First-principles data

We ran DFT (r2SCAN) on TiRh2 [Cmmm] and found that its average Bader volume per Ti atom is 9.3 Å3 and its average Bader volume per Rh atom is 16.7 Å3. When SrNiGe3 [I4mm] is calculated with DFT (r2SCAN), the average Bader volume per Sr atom is 17.7 Å3, the average Bader volume per Ni atom is 15.5 Å3 and the average Bader volume per Ge atom is 20.6 Å3. We ran r2SCAN+rVV10 on C24H24I6N12O2 [P-1] and found that its average Bader volume per C atom is 9.4 Å3, its average Bader volume per H atom is 5.3 Å3, its average Bader volume per O atom is 16.9 Å3, its average Bader volume per N atom is 15.2 Å3 and its average Bader volume per I atom is 49.5 Å3. We ran DFT (r2SCAN) on PdP2 [Pa-3] and found that its average Bader volume per Pd atom is 15.4 Å3 and its average Bader volume per P atom is 16.0 Å3. We ran r2SCAN+rVV10 on BaTe3 [P-421m] and found that its average Bader volume per Ba atom is 27.9 Å3 and its average Bader volume per Te atom is 37.4 Å3. We ran r2SCAN+U on Rb2MnSbF6 [I4/mmm] and found that its average Bader volume per Rb atom is 28.0 Å3, its average Bader volume per Mn atom is 9.6 Å3, its average Bader volume per Sb atom is 23.7 Å3 and its average Bader volume per F atom is 16.8 Å3. When CaP4O11 [P21/c] is calculated with DFT (r2SCAN), the average Bader volume per Ca atom is 12.2 Å3, the average Bader volume per P atom is 3.0 Å3 and the average Bader volume per O atom is 17.6 Å3. When YScS3 [Pnma] is calculated with DFT (r2SCAN), the average Bader volume per Y atom is 14.4 Å3, the average Bader volume per Sc atom is 10.1 Å3 and the average Bader volume per S atom is 26.1 Å3. When V2Ni2Ga [Cmmm] is calculated with DFT (r2SCAN), the average Bader volume per V atom is 10.6 Å3, the average Bader volume per Ni atom is 12.6 Å3 and the average Bader volume per Ga atom is 15.0 Å3. We ran DFT (r2SCAN) on Nd2Cu2Cd [Cmmm] and found that its average Bader volume per Nd atom is 22.1 Å3, its average Bader volume per Cu atom is 19.7 Å3 and its average Bader volume per Cd atom is 31.0 Å3. We ran DFT (r2SCAN) on cristobalite-type BAsO4 [I-4] and found that its average Bader volume per B atom is 1.1 Å3, its average Bader volume per As atom is 7.4 Å3 and its average Bader volume per O atom is 15.0 Å3. When ThCu2 [P6/mmm] is calculated with DFT (r2SCAN), the average Bader volume per Th atom is 22.8 Å3 and the average Bader volume per Cu atom is 17.4 Å3. When Li2Mg2NiPtIn2 [P-4m2] is calculated with DFT (r2SCAN), the average Bader volume per Li atom is 3.5 Å3, the average Bader volume per Mg atom is 6.5 Å3, the average Bader volume per Ni atom is 24.2 Å3, the average Bader volume per Pt atom is 33.6 Å3 and the average Bader volume per In atom is 25.8 Å3. We ran DFT (r2SCAN) on Zr3FeN [Cmcm] and found that its average Bader volume per Zr atom is 15.5 Å3, its average Bader volume per Fe atom is 22.9 Å3 and its average Bader volume per N atom is 12.5 Å3. When BaVS3 [Cc] is calculated with DFT (r2SCAN), the average Bader volume per Ba atom is 26.6 Å3, the average Bader volume per V atom is 9.3 Å3 and the average Bader volume per S atom is 27.6 Å3. We ran DFT (r2SCAN) on Rb2TlCd2F7 [I4/mmm] and found that its average Bader volume per Rb atom is 26.4 Å3, its average Bader volume per Tl atom is 28.3 Å3, its average Bader volume per Cd atom is 13.5 Å3 and its average Bader volume per F atom is 15.7 Å3. We ran DFT (r2SCAN) on ErPt2Si2 [P4/nmm] and found that its average Bader volume per Er atom is 15.2 Å3, its average Bader volume per Pt atom is 23.5 Å3 and its average Bader volume per Si atom is 11.2 Å3. When Rb2TlLaCl6 [P21/c] is calculated with r2SCAN+rVV10, the average Bader volume per Rb atom is 28.8 Å3, the average Bader volume per Tl atom is 32.1 Å3, the average Bader volume per La atom is 20.6 Å3 and the average Bader volume per Cl atom is 37.1 Å3. We ran DFT (r2SCAN) on Ni2Sb3Te [Pm] and found that its average Bader volume per Ni atom is 13.8 Å3, its average Bader volume per Sb atom is 24.9 Å3 and its average Bader volume per Te atom is 27.0 Å3. We ran DFT (r2SCAN) on AgBS4O14 [P21/c] and found that its average Bader volume per Ag atom is 19.5 Å3, its average Bader volume per B atom is 1.2 Å3, its average Bader volume per S atom is 3.9 Å3 and its average Bader volume per O atom is 16.4 Å3. We ran r2SCAN+rVV10 on Sr3GeO [Pnma] and found that its average Bader volume per Sr atom is 20.2 Å3, its average Bader volume per Ge atom is 50.1 Å3 and its average Bader volume per O atom is 16.4 Å3. When V2Rh3Ge [Cmmm] is calculated with DFT (r2SCAN), the average Bader volume per V atom is 9.9 Å3, the average Bader volume per Rh atom is 16.6 Å3 and the average Bader volume per Ge atom is 12.6 Å3. We ran DFT (r2SCAN) on TiV2PdN [P4/mmm] and found that its average Bader volume per Ti atom is 9.6 Å3, its average Bader volume per V atom is 10.7 Å3, its average Bader volume per Pd atom is 22.8 Å3 and its average Bader volume per N atom is 10.2 Å3. We ran DFT (r2SCAN) on Pd6InTe2 [P-62m] and found that its average Bader volume per Pd atom is 17.7 Å3, its average Bader volume per In atom is 15.0 Å3 and its average Bader volume per Te atom is 20.4 Å3. When La2MgCu3Zn4 [P-4m2] is calculated with DFT (r2SCAN), the average Bader volume per La atom is 23.0 Å3, the average Bader volume per Mg atom is 7.3 Å3, the average Bader volume per Cu atom is 19.3 Å3 and the average Bader volume per Zn atom is 20.1 Å3. We ran DFT (r2SCAN) on Rh5Ge3 [Pbam] and found that its average Bader volume per Rh atom is 15.4 Å3 and its average Bader volume per Ge atom is 12.1 Å3. When VMoCo6 [P4/mmm] is calculated with DFT (r2SCAN), the average Bader volume per V atom is 9.0 Å3, the average Bader volume per Mo atom is 12.5 Å3 and the average Bader volume per Co atom is 11.1 Å3. We ran DFT (r2SCAN) on Rh4SiB [C2/c] and found that its average Bader volume per Rh atom is 16.0 Å3, its average Bader volume per Si atom is 8.4 Å3 and its average Bader volume per B atom is 6.6 Å3. We ran DFT (r2SCAN) on Sr3(SeO3)2Cl2 [C2] and found that its average Bader volume per Sr atom is 17.3 Å3, its average Bader volume per Se atom is 16.3 Å3, its average Bader volume per Cl atom is 32.6 Å3 and its average Bader volume per O atom is 15.5 Å3. We ran r2SCAN+rVV10 on Cs4HI2Br [P2/m] and found that its average Bader volume per Cs atom is 42.8 Å3, its average Bader volume per H atom is 27.8 Å3, its average Bader volume per I atom is 62.7 Å3 and its average Bader volume per Br atom is 47.2 Å3. We ran DFT (r2SCAN) on TbZnPO [R-3m] and found that its average Bader volume per Tb atom is 15.0 Å3, its average Bader volume per Zn atom is 12.9 Å3, its average Bader volume per P atom is 24.0 Å3 and its average Bader volume per O atom is 14.2 Å3. We ran r2SCAN+U on CoPtRuO6 [P-31c] and found that its average Bader volume per Co atom is 9.0 Å3, its average Bader volume per Pt atom is 11.8 Å3, its average Bader volume per Ru atom is 9.7 Å3 and its average Bader volume per O atom is 10.9 Å3.